Computed values

Task: estimate the r2SCAN meta-GGA result for Mg2AgAu3 (P4/mmm).
Answer: formation energy -0.4 eV per atom

Task: estimate the r2SCAN+U+rVV10 result for CsRbFe2Cl8 (C2/m).
Answer: electrons per atom (filled shells, Cl 3p) 5.6 and band centre from the valence band top (filled shells, Cl 3p) -1.31 eV

Q: What does r2SCAN meta-GGA give for Cu7Ga (Fm-3m)?
A: The mean Bader basin volume (Cu) is 11.7 Å³ and the mean Bader basin volume (Ga) is 12.4 Å³.

Task: estimate the r2SCAN+rVV10 result for Ag3BO3 (P63/mmc).
Answer: electrons per atom (filled shells, Ag 4d) 9.8, band centre from the Fermi level (filled shells, Ag 4d) -2.71 eV, electrons per atom (filled shells, B 2p) 1.1, band centre from the Fermi level (filled shells, B 2p) -5.74 eV, electrons per atom (filled shells, O 2p) 5.0 and band centre from the Fermi level (filled shells, O 2p) -4.16 eV

Task: estimate the r2SCAN meta-GGA result for RbNa2SnF8 (P2/m).
Answer: electron density of states mass 13 m_e, effective density of conduction states at 300 K 1.2e+21 per cm³, distance to the next conduction band of its spin 3.73 eV, hole density of states mass 22 m_e, effective density of valence states at 300 K 2.6e+21 per cm³ and distance to the next valence band of its spin 0.13 eV

Task: estimate the r2SCAN+rVV10 result for Cd(CH4N2S)2(SCN)2·2H2O (P-1).
Answer: nearest neighbours (O–H) 0.98 Å, nearest neighbours (N–H) 1.01 Å, nearest neighbours (C–N) 1.17 Å, nearest neighbours (C–S) 1.63 Å and nearest neighbours (Cd–N) 2.35 Å

Q: What does r2SCAN meta-GGA give for Sc2Co12B7 (P-6)?
A: The mean Bader basin volume (Sc) is 9.3 Å³, the mean Bader basin volume (Co) is 10.0 Å³ and the mean Bader basin volume (B) is 8.2 Å³.

Task: estimate the r2SCAN+rVV10 result for ordered ZrTe0.5Se1.5 (C2/m).
Answer: bulk over shear modulus 1.43, longitudinal sound speed 3.24 km/s, transverse sound speed 1.95 km/s, mean sound speed 2.16 km/s, Debye temperature 214 K and minimum lattice thermal conductivity 0.44 W/(m K)

Task: estimate the r2SCAN meta-GGA result for Ca2Ag3TaO6 (C2/m).
Answer: electron mass (normal to the ab plane) 0.27 m_e, electron mass (along b) 1.1 m_e and electron mass (along a) 1.2 m_e

Q: What does r2SCAN meta-GGA give for LaSc2Au4Al (R-3m)?
A: The electrons per atom (filled shells, La 5d) is 2.1, the band centre from the Fermi level (filled shells, La 5d) is -2.23 eV, the electrons per atom (filled shells, La 4f) is 0.2, the band centre from the Fermi level (filled shells, La 4f) is -2.07 eV, the electrons per atom (filled shells, Sc 3d) is 1.9 and the band centre from the Fermi level (filled shells, Sc 3d) is -2.58 eV.

Q: What does r2SCAN meta-GGA give for VFePt (Cmcm)?
A: The mean Bader basin volume (V) is 10.2 Å³, the mean Bader basin volume (Fe) is 11.5 Å³ and the mean Bader basin volume (Pt) is 19.7 Å³.

Task: estimate the r2SCAN meta-GGA result for HoHO (F-43m).
Answer: bulk modulus 142 GPa

Task: estimate the r2SCAN meta-GGA result for Hf3CoIn (P21/m).
Answer: mean interband ε2 from 800 to 2500 nm 38

Task: estimate the r2SCAN+rVV10 result for LaAc3S6 (R-3).
Answer: field gradient Vzz (Ac) -18.5 ×10²¹ V/m² and field gradient's asymmetry (Ac) 0.33

Q: What does r2SCAN shifted to the HSE06 gap with spin–orbit coupling give for Fr2LiBiI6 (Fm-3m)?
A: The direct absorption at 589 nm is 0.90 per μm and the efficiency of an ideal solar cell 0.5 μm thick by direct absorption is 19.4 %.

Q: What does HSE06 hybrid DFT give for C14H14CuN4O6 (P-1)?
A: The calculated least direct gap is 2.79 eV.

Q: What does r2SCAN+rVV10 give for La4SiTe2S (P2/m)?
A: The elastic constant (C44) is 54.1 GPa, the elastic constant (C55) is 53.3 GPa, the elastic constant (C66) is 38.1 GPa, the elastic constant (C15) is -23.3 GPa, the elastic constant (C25) is 22.4 GPa and the elastic constant (C35) is 0.1 GPa.

Task: estimate the r2SCAN meta-GGA result for Sr3Ca4Au4 (Immm).
Answer: nearest neighbours (Ca–Au) 3.05 Å and nearest neighbours (Sr–Au) 3.34 Å

Q: What does r2SCAN+U+rVV10 give for TlMnBr2Cl (P4/mmm)?
A: The electron density of states mass is 0.35 m_e, the effective density of conduction states at 300 K is 5.3e+18 per cm³, the distance to the next conduction band of its spin is 0.46 eV, the hole mass is 1.7 m_e, the hole density of states mass is 6.3 m_e and the effective density of valence states at 300 K is 4e+20 per cm³.

Q: What does r2SCAN meta-GGA give for Ti4Au2In5 (P2/m)?
A: The states at Fermi level with spin-orbit coupling is 0.44 per eV per atom.

Q: What does r2SCAN+U give for Sr3CaV4O12 (P2/m)?
A: The density is 5.11 g/cm³.

Task: estimate the r2SCAN meta-GGA result for K2TiMo3O12 (R-3m).
Answer: nearest neighbours (Mo–O) 1.86 Å, nearest neighbours (Ti–O) 1.94 Å and nearest neighbours (K–O) 2.97 Å

Q: What does r2SCAN+U give for KMgNiAtO6 (P312)?
A: The electron density of states mass is 1.0 m_e, the effective density of conduction states at 300 K is 2.6e+19 per cm³, the distance to the next conduction band of its spin is 0.37 eV, the hole mass is 13 m_e, the hole density of states mass is 15 m_e and the effective density of valence states at 300 K is 1.5e+21 per cm³.

Task: estimate the r2SCAN+rVV10 result for KNaSnBr6 (P-31c).
Answer: field gradient Vzz (K) -0.18 ×10²¹ V/m², field gradient's asymmetry (K) 0.00, quadrupole coupling size (K) 0.262 MHz, highest NQR line (K) 0.131 MHz, field gradient Vzz (Na) 0.25 ×10²¹ V/m² and field gradient's asymmetry (Na) 0.00

Q: What does r2SCAN meta-GGA give for CoPd4Pt4 (I4/mmm)?
A: The reflectance (450 nm) is 67 %, the reflectance (550 nm) is 70 %, the reflectance (633 nm) is 71 % and the reflectance (650 nm) is 72 %.

Q: What does r2SCAN+rVV10 give for Ba2AuAs (Fm-3m)?
A: The gap slope with pressure is -6.1 meV/GPa, the calculated gap slope with log volume is 0.26 eV, the calculated least direct gap slope with log volume is 0.48 eV and the hydrostatic bulk modulus is 41.8 GPa.

Q: What does r2SCAN+U give for Mg3FeAl8Si10O36 (C2)?
A: The nearest neighbours (Si–O) is 1.58 Å, the nearest neighbours (Al–O) is 1.71 Å, the nearest neighbours (Mg–O) is 2.09 Å and the nearest neighbours (Fe–O) is 2.14 Å.

Q: What does r2SCAN+U give for perovskite EuCrO3?
A: The field gradient Vzz (Cr) is -1.20 ×10²¹ V/m², the field gradient's asymmetry (Cr) is 0.23, the quadrupole coupling size (Cr) is 4.35 MHz and the highest NQR line (Cr) is 2.20 MHz.

Q: What does r2SCAN meta-GGA give for YNiSn2 (Immm)?
A: The states at the Fermi level is 0.40 per eV per atom.

Q: What does r2SCAN meta-GGA give for Np2PuO6 (Immm)?
A: The distance to the next valence band of its spin is 0.00 eV.

Task: estimate the r2SCAN+rVV10 result for SrAg2SnSe2S2 (C2).
Answer: bulk modulus 43 GPa

Task: estimate the r2SCAN meta-GGA result for CrCu4Sn (F-43m).
Answer: mean Bader charge (Cr) 0.78 e, mean Bader charge (Cu) -0.22 e and mean Bader charge (Sn) 0.09 e